At the r²SCAN level, hexagonal La3CdAlS7 [P63, hexagonal] (at 300 K) shows an ω at 50% κ_ph accumulation (100 nm grains) of 37 cm^-1 and an ω at 90% κ_ph accumulation (100 nm grains) of 110 cm^-1.

At the r²SCAN level, orthorhombic calcium magnesium silicide (CaMgSi) [Pnma, orthorhombic] (at 600 K) shows an ω at 50% κ_ph accumulation (100 nm grains) of 98 cm^-1 and an ω at 90% κ_ph accumulation (100 nm grains) of 208 cm^-1.

According to r²SCAN+rVV10, rhombohedral CdInSbSe [R3m, rhombohedral] (at 600 K) has an ω at 50% κ_ph accumulation (100 nm grains) of 36 cm^-1 and an ω at 90% κ_ph accumulation (100 nm grains) of 76 cm^-1.

According to r²SCAN+U+rVV10, monoclinic manganese disulfate (Mn(SO4)2) [C2/m, monoclinic] (at 300 K) has an ω at 50% κ_ph accumulation (100 nm grains) of 107 cm^-1 and an ω at 90% κ_ph accumulation (100 nm grains) of 352 cm^-1.

At the r²SCAN level, orthorhombic La2SiO4Se [Pbcm, orthorhombic] (at 300 K) shows an ω at 50% κ_ph accumulation (100 nm grains) of 76 cm^-1 and an ω at 90% κ_ph accumulation (100 nm grains) of 344 cm^-1.

According to r²SCAN+rVV10, AgIn5S8 [P-42m] (at 300 K) has an ω at 50% κ_ph accumulation (100 nm grains) of 53 cm^-1 and an ω at 90% κ_ph accumulation (100 nm grains) of 96 cm^-1.

At the r²SCAN level, orthorhombic KTb2CuS4 [Cmcm, orthorhombic] (at 600 K) shows an ω at 50% κ_ph accumulation (100 nm grains) of 52 cm^-1 and an ω at 90% κ_ph accumulation (100 nm grains) of 99 cm^-1.

According to r²SCAN, tetragonal MgTiNi2Bi2 [I-42d, tetragonal] (at 300 K) has an ω at 50% κ_ph accumulation (100 nm grains) of 62 cm^-1 and an ω at 90% κ_ph accumulation (100 nm grains) of 98 cm^-1.

According to r²SCAN, trigonal Sr3Ga3Ge2SbO14 [P321, trigonal] (at 300 K) has an ω at 50% κ_ph accumulation (100 nm grains) of 67 cm^-1 and an ω at 90% κ_ph accumulation (100 nm grains) of 268 cm^-1.

At the r²SCAN+rVV10 level, tetragonal Ag2BeSnSe4 [I-42m, tetragonal] (at 300 K) shows an ω at 50% κ_ph accumulation (100 nm grains) of 47 cm^-1 and an ω at 90% κ_ph accumulation (100 nm grains) of 86 cm^-1.

According to r²SCAN, PtIn6Ge2O9 [Fm-3m] (at 300 K) has an ω at 50% κ_ph accumulation (100 nm grains) of 54 cm^-1 and an ω at 90% κ_ph accumulation (100 nm grains) of 183 cm^-1.

At the r²SCAN+rVV10 level, orthorhombic Sr2GaSbSe5 [Cmc21, orthorhombic] (at 300 K) shows an ω at 50% κ_ph accumulation (100 nm grains) of 41 cm^-1 and an ω at 90% κ_ph accumulation (100 nm grains) of 122 cm^-1.

According to r²SCAN, monoclinic Cr2ZrS4 [C2/m, monoclinic] (at 600 K) has an ω at 50% κ_ph accumulation (100 nm grains) of 74 cm^-1 and an ω at 90% κ_ph accumulation (100 nm grains) of 161 cm^-1.

At the r²SCAN level, YCuS2 [P3m1] (at 300 K) shows an ω at 50% κ_ph accumulation (100 nm grains) of 57 cm^-1 and an ω at 90% κ_ph accumulation (100 nm grains) of 141 cm^-1.

According to r²SCAN, rhombohedral KPrO2 [R-3m, rhombohedral] (at 300 K) has an ω at 50% κ_ph accumulation (100 nm grains) of 97 cm^-1 and an ω at 90% κ_ph accumulation (100 nm grains) of 227 cm^-1.

At the r²SCAN level, Dion–Jacobson layered perovskite CsBiNb2O7 (at 300 K) shows an ω at 50% κ_ph accumulation (100 nm grains) of 54 cm^-1 and an ω at 90% κ_ph accumulation (100 nm grains) of 487 cm^-1.

At the r²SCAN level, LiNbO3-type LiOsO3 [R3c] (at 300 K) shows an ω at 50% κ_ph accumulation (100 nm grains) of 101 cm^-1 and an ω at 90% κ_ph accumulation (100 nm grains) of 292 cm^-1.

At the r²SCAN+U level, orthorhombic Mg2CoV2O8 [Cmce, orthorhombic] (at 600 K) shows an ω at 50% κ_ph accumulation (100 nm grains) of 89 cm^-1 and an ω at 90% κ_ph accumulation (100 nm grains) of 264 cm^-1.

According to r²SCAN+rVV10, rhombohedral hafnium(IV) selenide (HfSe2) [R-3m, rhombohedral] (at 300 K) has an ω at 50% κ_ph accumulation (100 nm grains) of 57 cm^-1 and an ω at 90% κ_ph accumulation (100 nm grains) of 117 cm^-1.

According to r²SCAN, monoclinic Ba6Sc2Al4O15 [P2/c, monoclinic] (at 300 K) has an ω at 50% κ_ph accumulation (100 nm grains) of 53 cm^-1 and an ω at 90% κ_ph accumulation (100 nm grains) of 357 cm^-1.

At the r²SCAN level, monoclinic MnCrVSe4 [Cm, monoclinic] (at 600 K) shows an ω at 50% κ_ph accumulation (100 nm grains) of 62 cm^-1 and an ω at 90% κ_ph accumulation (100 nm grains) of 125 cm^-1.

At the r²SCAN+rVV10 level, orthorhombic K2VAs2 [Ibam, orthorhombic] (at 300 K) shows an ω at 50% κ_ph accumulation (100 nm grains) of 51 cm^-1 and an ω at 90% κ_ph accumulation (100 nm grains) of 274 cm^-1.

According to r²SCAN, GdBiO4 [P21/c] (at 600 K) has an ω at 50% κ_ph accumulation (100 nm grains) of 59 cm^-1 and an ω at 90% κ_ph accumulation (100 nm grains) of 274 cm^-1.

At the r²SCAN+rVV10 level, Ho2CdS4 spinel (at 600 K) shows an ω at 50% κ_ph accumulation (100 nm grains) of 41 cm^-1 and an ω at 90% κ_ph accumulation (100 nm grains) of 115 cm^-1.

According to r²SCAN+U, hexagonal Zn2Cr3O8 [P63mc, hexagonal] (at 300 K) has an ω at 50% κ_ph accumulation (100 nm grains) of 82 cm^-1 and an ω at 90% κ_ph accumulation (100 nm grains) of 255 cm^-1.

According to r²SCAN, rhombohedral Mo3Te4 [R-3, rhombohedral] (at 300 K) has an ω at 50% κ_ph accumulation (100 nm grains) of 31 cm^-1 and an ω at 90% κ_ph accumulation (100 nm grains) of 58 cm^-1.

According to r²SCAN, monoclinic Sr2Cu2S3 [C2/m, monoclinic] (at 300 K) has an ω at 50% κ_ph accumulation (100 nm grains) of 57 cm^-1 and an ω at 90% κ_ph accumulation (100 nm grains) of 114 cm^-1.

According to r²SCAN, triclinic ZnGa2SeS3 [P1, triclinic] (at 600 K) has an ω at 50% κ_ph accumulation (100 nm grains) of 55 cm^-1 and an ω at 90% κ_ph accumulation (100 nm grains) of 89 cm^-1.

At the r²SCAN level, monoclinic KLa2NbO6 [C2/m, monoclinic] (at 300 K) shows an ω at 50% κ_ph accumulation (100 nm grains) of 62 cm^-1 and an ω at 90% κ_ph accumulation (100 nm grains) of 228 cm^-1.

At the r²SCAN level, monoclinic Gd2OS2 [P21/c, monoclinic] (at 300 K) shows an ω at 50% κ_ph accumulation (100 nm grains) of 54 cm^-1 and an ω at 90% κ_ph accumulation (100 nm grains) of 155 cm^-1.

At the r²SCAN+rVV10 level, HfSnSe4 [C2/m] (at 300 K) shows an ω at 50% κ_ph accumulation (100 nm grains) of 40 cm^-1 and an ω at 90% κ_ph accumulation (100 nm grains) of 106 cm^-1.

According to r²SCAN+U, double perovskite NaHoNiWO6 (at 300 K) has an ω at 50% κ_ph accumulation (100 nm grains) of 60 cm^-1 and an ω at 90% κ_ph accumulation (100 nm grains) of 187 cm^-1.